First-principles data

compound	symmetry	functional	magnetization M [μB/atom]
Cu$_{2}$Mg$_{11}$S$_{12}$	R$\bar{3}$m	r²SCAN	0.0